Calculated properties

Calculations on a free-standing (011) slab of polar orthorhombic (Pca21) Hf0.5Zr0.5O2 with 12 cation layers (adsorbate-free, polar axis c, Hf and Zr ordered in alternate layers, +/− faces defined by the as-cleaved polarization) with r2SCAN+rVV10 (remark: this method missed its lab check; the film left that phase as it relaxed, and what it became depends on the search) yield a percentage change from bulk in the separation of cation layers 1 and 2 (labelled from the positively polarised face) of -36.0 %, a percentage change from bulk in the separation of cation layers 2 and 3 (labelled from the positively polarised face) of 38.8 %, a percentage change from bulk in the separation of cation layers 3 and 4 (labelled from the positively polarised face) of -27.0 %, a percentage change from bulk in the separation of cation layers 4 and 5 (labelled from the positively polarised face) of 31.3 %, a percentage change from bulk in the separation of cation layers 5 and 6 (labelled from the positively polarised face) of -24.0 % and a percentage change from bulk in the separation of cation layers 6 and 7 (labelled from the positively polarised face) of 29.6 %. Calculations on a free-standing (001) film of 6 cation layers cut from polar orthorhombic (Pca21) HfO2 (polar axis c, with 4 H2O taken up on each face and 1 × (H⁺ taken off on the positive face and H⁺ added on the negative face) per 26 Å² cell) with r2SCAN+rVV10 (remark: not checked against measurements) yield a percentage change from bulk in the separation of cation layers 1 and 2 (labelled from the positively polarised face) of -0.2 %, a percentage change from bulk in the separation of cation layers 2 and 3 (labelled from the positively polarised face) of -0.5 %, a percentage change from bulk in the separation of cation layers 3 and 4 (labelled from the positively polarised face) of -0.2 %, a percentage change from bulk in the separation of cation layers 4 and 5 (labelled from the positively polarised face) of 0.0 % and a percentage change from bulk in the separation of cation layers 5 and 6 (labelled from the positively polarised face) of -0.8 %. Calculations on a free-standing (111) slab of monoclinic (P21/c) ZrO2 with 3 cation layers (H2O coverage of 4 per 49 Å² on each side) with r2SCAN+rVV10 (remark: not checked against measurements) yield a relative change in interlayer spacing from the bulk value for cation layers 1 and 2 (layer 1 at the surface, mean of the two faces) of 0.3 %.